DFT-PBEsol gives Ni2Si (111) in No. 225 (12.1 Å thick film) a work function Φ of 4.61 eV. As measured, Ni2Si (Pnma) has a work function of 4.9 eV.
rVV10 predicts that a nanosheet of HfZrS2Te2 in No. 12 (3 ML) has a work function Φ of 5.14 eV.